Formula  System  Theory  Remark  Log10 of the uptake rate on Si3N4 over that on SiO2 (150 °C)  Log10 of the uptake rate on Si3N4 over that on SiO2 (250 °C)  Log10 of the uptake rate on Si3N4 over that on SiO2 (350 °C)
a-Si$_{3}$N$_{4}$ (4.3 NH$_{2}$/nm², 4.3 NH/nm²) vs. a-SiO$_{2}$ (4.1 OH/nm²)  initial uptake of bis(tert-butylimido)bis(dimethylamido)molybdenum with no inhibitor, p$_{precursor}$ = 10 Pa  transition-state theory on HSE06-D3(BJ)//r²SCAN+rVV10 (no better than guessing on published processes)  r2SCAN+rVV10 missed its lab check on sticking probabilities; first steps on ideal surfaces, not a film's selectivity; one patch of a glass that a learned potential made; the slab has a lower form; this approach missed its lab check on selectivity; uptake on SiO2 may be too high  -3.7  -4.7  -5.4